Computed values

Crystal & Symmetry & System & Theory & Lattice constant a [Å] & Lattice constant c [Å] & Density [g/cm³] & Mean distance to the nearest neighbour [Å] & Shortest distance from Sc to its first shell of neighbours [Å] & Longest distance from Sc to its first shell of neighbours [Å] \\
\hline
Sc$_{6}$GaC$_{2}$Bi & P4/mmm & +3% [001] uniaxial strain & PBEsol & 4.457 & 9.194 & 5.205 & 2.426 & 2.232 & 2.303 \\